Computed values

Within detailed balance with unit sticking on r²SCAN+rVV10//rev-vdW-DF2, CH3CH2CH3 adsorbed on Al-terminated Al3Ta(110) (remark: the same calculation in rev-vdW-DF2 missed its lab check on binding energies) is found to have a log10 of the thermal desorption rate constant k_des in s⁻¹ at 200 °C of 12.3, a log10 of the thermal desorption rate constant k_des in s⁻¹ at 300 °C of 12.7 and a log10 of the thermal desorption rate constant k_des in s⁻¹ at 400 °C of 12.9.
Ni on Al's site in wurtzite AlN (P63mc) (net spin 2 μB at charge +1 and 3 μB at charge 0) was studied in HISS (remark: such barriers missed their lab check, and real ones can be far lower), where its classical hole capture barrier at charge 0 from the configuration coordinate diagram equals 0.01 eV and its Eb (Marcus), hole capture, q = 0 equals 0.02 eV.
Within HSE06 on r²SCAN geometries, an O atom (bonded to 1 In and 3 Zn; 3.68 Å from the defect) at interstitial H (charge +1; as a hydroxyl; nearest metals In at 2.7 Å, Zn at 2.8 Å, In at 2.8 Å, In at 3.1 Å and In at 3.1 Å) in amorphous InGaZnO4 generated with a cooling rate of 270 K/ps (remark: such values missed their lab check; a learned potential made the glass; includes a lasting rearrangement of the glass) is found to have a NQCC C_Q for ¹⁷O of 1.16 MHz.
a wurtzite-type AlN(0001) capacitor with Nb-terminated NbN(111) electrodes at zero bias (8 cation planes thick, rock-salt NbN strained to fit the film, abrupt single-domain model, at the interface that the polarization points away from) was studied in r²SCAN+rVV10 (remark: not checked against measurements; an electrode reconstructed), where its interface distance d from the film's terminal cations to the electrode's first atomic layer equals 2.66 Å, its interface-plane rumpling on the electrode side equals 0.00 Å, its net charge of the nearer electrode half by Bader partitioning, normalised to interface area equals 4.94 e/nm², its average Bader charge of the film's outermost N atoms equals -2.23 e and its maximum height of the film's N atoms above its outermost cation plane equals 0.54 Å.
the gas-phase reaction AlMe2(NC4H8) → AlMe2 + NC4H8 (NC4H8: pyrrolidino) was studied in ωB97M(2)//PBE0-D3(BJ) (remark: not checked against measurements), where its bond dissociation enthalpy at 298 K equals 399.2 kJ/mol.
Cl on O's site in amorphous In-Ga oxide (In:Ga = 3:1) (at an O site originally bonded to Ga at 1.84 Å, Ga at 1.98 Å, In at 2.24 Å, In at 2.43 Å) was studied in HSE06 (relaxed in HSE06) (remark: a learned potential made the glass; not checked against measurements; one site in one model; includes a lasting rearrangement of the glass), where its (−1/+1) CTL below the CBM equals -0.48 eV.
A Si atom (in C3H9Si; bonded to 3 C, and to N of the surface) of the adsorbed product of the step N-H* + SiMe3(NMe2) → N-SiMe3* + HNMe2 on TiN(111) with NH adsorbed at 100% of the lattice positions that the next N atoms would occupy (surface concentration Γ = 1.08 nm⁻²) was studied in r²SCAN ΔSCF on r²SCAN+rVV10 geometries (remark: its lab check passed, but had no case like this; an idealized termination; the product may have lower forms; the hole is probably overscreened in this small cell), where its Si 2p3/2 BE (vs. EF, one-point calibration to experiment) equals 100.99 eV.
Within r2SCAN meta-GGA, polar orthorhombic (Pca21) HfO2 with Gd on 12.5% of the cation sites and Ta on 12.5% of the cation sites (stress-free, one quasi-random Hf24Gd4Ta4O64 cell, uniform polarization reversal with the polar and spacer layers swapping roles) (remark: not checked against measurements; another path to the same state is lower) is found to have a ferroelectric switching barrier of 40.7 meV per formula unit.
An O atom (in C2H4O; bonded to C, and to Si of the surface) of reacted MeCHO (inserted into a surface Si-Si bond) on Cl-terminated Si(100)-(2×1) (one Cl per dimer atom) (surface concentration Γ = 0.85 nm⁻²) was studied in HSE06 ΔSCF on r²SCAN+rVV10 geometries (remark: not checked against measurements; other products may be lower), where its core-level O 1s binding-energy shift (relative to O bonded to C in gaseous MeCHO) equals -1.28 eV.
Within rev-vdW-DF2, Ti substituting for one Al atom in the top layer of Al/Sc-terminated Al3Sc(111) (remark: not fully relaxed; magnetic, but relaxed without spin) is found to have a height of Ti relative to the top atomic plane of the clean surface of -0.06 Å, an off-site relaxation distance of titanium of 0.09 Å, a minimum Ti–Al interatomic distance of 2.88 Å, a minimum Ti–Sc interatomic distance of 2.90 Å, a Bader effective charge of Ti of 0.53 e and a maximum atomic displacement d_max in the host of 0.07 Å.
Within HISS, an O vacancy near the interface of orthorhombic Hf0.5Zr0.5O2(100) on amorphous SiO2 (3.0 Å into the orthorhombic Hf0.5Zr0.5O2 from interface 2, at a site bonded to 2 Hf + 1 Zr) (remark: one site in one model; not converged with the cell's size; the same calculation in HSE06 missed its lab check) is found to have a thermodynamic transition level (+1/0) with respect to the valence band maximum of orthorhombic Hf0.5Zr0.5O2 of 5.27 eV.
Within LAK on r²SCAN geometries, a Zn atom (bonded to 4 O; 3.71 Å from the defect) at an O vacancy holding two H (charge 0; as two H on metals; the missing O was bonded to 1 In, 1 Ga and 2 Zn; nearest metals Zn at 1.7 Å, Ga at 1.9 Å, Zn at 2.3 Å, In at 2.4 Å and Zn at 3.5 Å) in amorphous mixed oxide of indium, gallium and zinc in the atomic proportions 1:3:2 (remark: such values missed their lab check; a learned potential made the glass) is found to have a nuclear quadrupole coupling constant C_Q of ⁶⁷Zn of 31.7 MHz.